Simulation summary

Task: estimate the DD-RSH-CAM with spin-orbit coupling result for CsCOF<sub>3</sub> (P2<sub>1</sub>/c).
Answer: theoretical minimum direct energy gap less the fundamental gap with the dielectric-dependent range-separated hybrid DD-RSH-CAM 0.06 eV

Task: estimate the DD-RSH-CAM with spin-orbit coupling result for SrCa2O3 (P-3m1).
Answer: theoretical minimum direct energy gap less the fundamental gap with the dielectric-dependent range-separated hybrid DD-RSH-CAM 0.31 eV

Task: estimate the DD-RSH-CAM with spin-orbit coupling result for chalcopyrite ZnSiAs<sub>2</sub>.
Answer: theoretical minimum direct energy gap less the fundamental gap with the dielectric-dependent range-separated hybrid DD-RSH-CAM 0.00 eV

Task: estimate the DD-RSH-CAM with spin-orbit coupling result for NaZn<sub>2</sub>GaTe<sub>4</sub> (I-42m).
Answer: theoretical minimum direct energy gap less the fundamental gap with the dielectric-dependent range-separated hybrid DD-RSH-CAM 0.00 eV

Q: What does DD-RSH-CAM with spin-orbit coupling give for Bi2Ga4O9 (Pbam)?
A: The theoretical minimum direct energy gap less the fundamental gap with the dielectric-dependent range-separated hybrid DD-RSH-CAM is 0.05 eV.

Task: estimate the DD-RSH-CAM with spin-orbit coupling result for BaSi<sub>4</sub>O<sub>9</sub> (P-6c2).
Answer: theoretical minimum direct energy gap less the fundamental gap with the dielectric-dependent range-separated hybrid DD-RSH-CAM 0.21 eV

Task: estimate the DD-RSH-CAM with spin-orbit coupling result for YSbSe<sub>3</sub> (Pnma).
Answer: theoretical minimum direct energy gap less the fundamental gap with the dielectric-dependent range-separated hybrid DD-RSH-CAM 0.07 eV

Q: What does DD-RSH-CAM with spin-orbit coupling give for Mg2ZnS3 (Cmc21)?
A: The theoretical minimum direct energy gap less the fundamental gap with the dielectric-dependent range-separated hybrid DD-RSH-CAM is 0.00 eV.

Q: What does DD-RSH-CAM give for Al<sub>4</sub>SiC<sub>4</sub> (P6<sub>3</sub>mc)?
A: The theoretical minimum direct energy gap less the fundamental gap with the dielectric-dependent range-separated hybrid DD-RSH-CAM is 0.74 eV.

Task: estimate the DD-RSH-CAM with spin-orbit coupling result for Ag2SnSeS2 (Cmc21).
Answer: theoretical minimum direct energy gap less the fundamental gap with the dielectric-dependent range-separated hybrid DD-RSH-CAM 0.00 eV

Q: What does DD-RSH-CAM give for MgSi<sub>16</sub>O<sub>32</sub> (P2/m)?
A: The theoretical minimum direct energy gap less the fundamental gap with the dielectric-dependent range-separated hybrid DD-RSH-CAM is 0.04 eV.

Task: estimate the DD-RSH-CAM with spin-orbit coupling result for MgGa<sub>2</sub>GeN<sub>4</sub> (I-42m).
Answer: theoretical minimum direct energy gap less the fundamental gap with the dielectric-dependent range-separated hybrid DD-RSH-CAM 0.00 eV

Task: estimate the DD-RSH-CAM with spin-orbit coupling result for Rb<sub>2</sub>GeTe<sub>3</sub>O<sub>12</sub> (R-3m).
Answer: theoretical minimum direct energy gap less the fundamental gap with the dielectric-dependent range-separated hybrid DD-RSH-CAM 0.26 eV

Task: estimate the DD-RSH-CAM with spin-orbit coupling result for Cs<sub>2</sub>MgTe<sub>2</sub> (Ibam).
Answer: theoretical minimum direct energy gap less the fundamental gap with the dielectric-dependent range-separated hybrid DD-RSH-CAM 0.11 eV

Task: estimate the DD-RSH-CAM with spin-orbit coupling result for Mg<sub>2</sub>Te<sub>3</sub>O<sub>8</sub> (C2/c).
Answer: theoretical minimum direct energy gap less the fundamental gap with the dielectric-dependent range-separated hybrid DD-RSH-CAM 0.09 eV

Task: estimate the DD-RSH-CAM result for Ca<sub>2</sub>BeN<sub>2</sub> (I4/mmm).
Answer: theoretical minimum direct energy gap less the fundamental gap with the dielectric-dependent range-separated hybrid DD-RSH-CAM 0.08 eV